{"formula": "ScPdCu2Ni2", "sg": "#44", "xc": "HSE06", "remark": "doubtful: it includes the strain energy of another functional's geometry", "energy of mixing from ScPdNi4 and ScPdCu4 in the F-43m structure [meV/atom]": -21.36}
{"formula": "ScPdCu3Ni", "sg": "R3m", "xc": "LDA", "remark": "doubtful: it includes the strain energy of another functional's geometry", "energy of mixing from ScPdNi4 and ScPdCu4 in the F-43m structure [meV/atom]": -6.900}